rev-vdW-DF2 run on dissociation of adsorbed NBN into adsorbed BN and N on Ru(0001) finished: breaking N-B bond distance at the TS = 2.34 Å, ν_imag of the transition state (magnitude, slab frozen) = 250 cm-1, net Bader charge of the adsorbate at the transition state = -1.36 e, ZPE correction to Ea,fwd = -0.05 eV